Computed values

| Formula | Space group | Method | Result |
|---|---|---|---|
| AgMgGaSe3 | Cm | ensemble Monte Carlo (on r2SCAN's valleys corrected by HSE06) | (v$_{peak}$ − v$_d$(2E_peak))/v$_{peak}$ for electrons 21 %; electron peak velocity v$_{peak}$ 1.83 10⁷ cm/s; field E at which electron v$_d$ reaches 90% of v$_{max}$ 25 kV/cm; electron mobility parallel to the electric field (Monte Carlo) 830 cm²/(V s); threshold field E$_{th}$ for peak electron velocity 35 kV/cm; mean electron energy ⟨E⟩ (F = 100 kV/cm) 0.761 eV |
| InSiS$_3$ | P$\bar{3}$1m | ensemble Monte Carlo (on r2SCAN's valleys corrected by HSE06) | (v$_{peak}$ − v$_d$(2E_peak))/v$_{peak}$ for electrons 33 %; electron peak velocity v$_{peak}$ 1.251 10⁷ cm/s; field E at which electron v$_d$ reaches 90% of v$_{max}$ 54 kV/cm; electron mobility parallel to the electric field (Monte Carlo) 270 cm²/(V s); threshold field E$_{th}$ for peak electron velocity 72 kV/cm; mean electron energy ⟨E⟩ (F = 100 kV/cm) 0.302 eV |
| MgSc$_2$S$_4$ | Fd$\bar{3}$m | ensemble Monte Carlo (on r2SCAN's valleys corrected by HSE06) | (v$_{peak}$ − v$_d$(2E_peak))/v$_{peak}$ for electrons 19 %; electron peak velocity v$_{peak}$ 1.056 10⁷ cm/s; field E at which electron v$_d$ reaches 90% of v$_{max}$ 280 kV/cm; electron mobility parallel to the electric field (Monte Carlo) 83 cm²/(V s); mean electron energy ⟨E⟩ (F = 100 kV/cm) 0.056 eV; electron ⟨v⟩ over the first 50 nm travelled at F = 100 kV/cm 0.54 10⁷ cm/s |
| delafossite CuAlO$_2$ | R$\bar{3}$m | ensemble Monte Carlo (on r2SCAN's valleys corrected by HSE06) | (v$_{peak}$ − v$_d$(2E_peak))/v$_{peak}$ for electrons 30 %; electron peak velocity v$_{peak}$ 1.63 10⁷ cm/s; field E at which electron v$_d$ reaches 90% of v$_{max}$ 190 kV/cm; electron mobility parallel to the electric field (Monte Carlo) 300 cm²/(V s); threshold field E$_{th}$ for peak electron velocity 320 kV/cm; mean electron energy ⟨E⟩ (F = 300 kV/cm) 0.124 eV |
| BaPd$_2$S$_4$ | P2$_1$/m | ensemble Monte Carlo (on r2SCAN's valleys corrected by HSE06) | (v$_{peak}$ − v$_d$(2E_peak))/v$_{peak}$ for electrons 18 %; electron peak velocity v$_{peak}$ 0.58 10⁷ cm/s; field E at which electron v$_d$ reaches 90% of v$_{max}$ 93 kV/cm; electron mobility parallel to the electric field (Monte Carlo) 72 cm²/(V s); mean electron energy ⟨E⟩ (F = 20 kV/cm) 0.044 eV; electron ⟨v⟩ over the first 50 nm travelled at F = 20 kV/cm 0.13 10⁷ cm/s |
| Ag$_2$InGaSe$_4$ | I$\bar{4}$ | ensemble Monte Carlo (on r2SCAN's valleys corrected by HSE06) | (v$_{peak}$ − v$_d$(2E_peak))/v$_{peak}$ for electrons 34 %; electron peak velocity v$_{peak}$ 1.90 10⁷ cm/s; field E at which electron v$_d$ reaches 90% of v$_{max}$ 12 kV/cm; electron mobility parallel to the electric field (Monte Carlo) 1700 cm²/(V s); threshold field E$_{th}$ for peak electron velocity 15 kV/cm; mean electron energy ⟨E⟩ (F = 100 kV/cm) 1.153 eV |
| AgZn2InS4 | I-42m | ensemble Monte Carlo (on r2SCAN's valleys corrected by HSE06) | (v$_{peak}$ − v$_d$(2E_peak))/v$_{peak}$ for electrons 33 %; electron peak velocity v$_{peak}$ 1.90 10⁷ cm/s; field E at which electron v$_d$ reaches 90% of v$_{max}$ 43 kV/cm; electron mobility parallel to the electric field (Monte Carlo) 640 cm²/(V s); threshold field E$_{th}$ for peak electron velocity 57 kV/cm; mean electron energy ⟨E⟩ (F = 100 kV/cm) 0.831 eV |
| InAsSe | Pnma | ensemble Monte Carlo (on r2SCAN's valleys corrected by HSE06) | (v$_{peak}$ − v$_d$(2E_peak))/v$_{peak}$ for electrons 20 %; electron peak velocity v$_{peak}$ 1.13 10⁷ cm/s; field E at which electron v$_d$ reaches 90% of v$_{max}$ 21 kV/cm; electron mobility parallel to the electric field (Monte Carlo) 670 cm²/(V s); mean electron energy ⟨E⟩ (F = 100 kV/cm) 0.574 eV; electron ⟨v⟩ over the first 50 nm travelled at F = 100 kV/cm 2.20 10⁷ cm/s |
| Zn$_4$BeS$_5$ | I$\bar{4}$m2 | ensemble Monte Carlo (on r2SCAN's valleys corrected by HSE06) | (v$_{peak}$ − v$_d$(2E_peak))/v$_{peak}$ for electrons 20 %; electron peak velocity v$_{peak}$ 1.74 10⁷ cm/s; field E at which electron v$_d$ reaches 90% of v$_{max}$ 70 kV/cm; electron mobility parallel to the electric field (Monte Carlo) 430 cm²/(V s); threshold field E$_{th}$ for peak electron velocity 100 kV/cm; mean electron energy ⟨E⟩ (F = 100 kV/cm) 0.240 eV |
| MgZn$_2$Se$_3$ | Imm2 | ensemble Monte Carlo (on r2SCAN's valleys corrected by HSE06) | (v$_{peak}$ − v$_d$(2E_peak))/v$_{peak}$ for electrons 31 %; electron peak velocity v$_{peak}$ 1.87 10⁷ cm/s; field E at which electron v$_d$ reaches 90% of v$_{max}$ 34 kV/cm; electron mobility parallel to the electric field (Monte Carlo) 640 cm²/(V s); threshold field E$_{th}$ for peak electron velocity 43 kV/cm; mean electron energy ⟨E⟩ (F = 100 kV/cm) 0.992 eV |
| K2NiF4-type Ba$_2$SnO$_4$ | - | ensemble Monte Carlo (on r2SCAN's valleys corrected by HSE06) | (v$_{peak}$ − v$_d$(2E_peak))/v$_{peak}$ for electrons 18 %; electron peak velocity v$_{peak}$ 1.67 10⁷ cm/s; field E at which electron v$_d$ reaches 90% of v$_{max}$ 440 kV/cm; electron mobility parallel to the electric field (Monte Carlo) 81 cm²/(V s); mean electron energy ⟨E⟩ (F = 300 kV/cm) 0.082 eV; electron ⟨v⟩ over the first 50 nm travelled at F = 300 kV/cm 1.19 10⁷ cm/s |